Simulation summary

DFT-r2SCAN run on tetragonal Rb₂SnClBr₅ [I4mm] finished: average electron effective mass = 0.39 mₑ